Simulation summary

Crystal, System, Functional, Remark, Segregation energy from the same defect in bulk WSi2 (negative if bound) [eV]
diffusion of the pair of substitutional B and a vacancy on Si sites along the (103)[010] symmetric tilt grain boundary in C11b WSi2, -, RPBE, not checked against measurements, -1.74
diffusion of the pair of substitutional S and a vacancy on Si sites along the coincidence interface of tetragonal WSi2(110) with Si-terminated 3C-SiC(111), "matched at 4:9 surface cells, rotated by 0.2°, SiC strained by -1.7% and -2.5%", DFT-r2SCAN, this method missed its lab check; an idealized interface, -1.57